r²SCAN gives BiSb7O14 in P1, no. 1 a mean distance from Sb to its 3 nearest neighbours of 2.020 Å.

r²SCAN gives Sb3As5Te6 in Pm, no. 6 a mean distance from Sb to its 3 nearest neighbours of 2.837 Å.

PBEsol predicts that Cs2Rb4Au6SbAs3 in Pm, no. 6 has a mean distance from Sb to its 3 nearest neighbours of 2.643 Å and a mean distance from As to its 3 nearest neighbours of 2.510 Å.